DFT results

At the GGA-PBEsol level, MoRu2Al intermetallic (Fm-3m, No. 225) shows a formation energy of -0.28 eV atom⁻¹.
According to DFT-LDA, the scandium indium gallium nitride ScInGaN3 (P3m1, No. 156) (remark: doubtful: it includes the strain energy of another functional's geometry) has a formation energy of -0.86 eV atom⁻¹.
According to WC, the tungsten phosphide WP (I4_1md, No. 109) (remark: doubtful: it includes the strain energy of another functional's geometry) has a formation energy of -0.44 eV atom⁻¹.
According to PET-MAD-S 1.6 (machine-learned potential), Li3TlTeSe2 (P4/mmm) has a formation energy of -0.74 eV atom⁻¹.
At the r²SCAN level, the zirconium carbide Zr3C (P6_322, No. 182) shows a formation energy of -0.48 eV atom⁻¹.
According to GGA-PBE, a sheet of As5PSi6 has a formation energy of -0.10 eV atom⁻¹.
At the GGA-PBE level, Ge3N8SiSn2 (R-3m, No. 166) shows a formation energy of 0.03 eV atom⁻¹.
According to GGA-PBEsol, InAlO3 (R3) has a formation energy of -2.23 eV atom⁻¹.
According to optB88-vdW, SbScSeTe2 (R3m, No. 160) (remark: doubtful: it includes the strain energy of another functional's geometry) has a formation energy of -0.81 eV atom⁻¹.
According to GGA-PBEsol, the zirconium tantalum carbide ZrTaC2 (R-3m, No. 166) has a formation energy of -0.86 eV atom⁻¹.
At the SevenNet-0 (machine-learned potential) level, Sr3CaPd4In2 intermetallic (P1, No. 1) shows a formation energy of -0.68 eV atom⁻¹.
According to vdW-DF-cx, AlAs8GaIn8P2 (Pm, No. 6) (remark: doubtful: it includes the strain energy of another functional's geometry) has a formation energy of -0.22 eV atom⁻¹.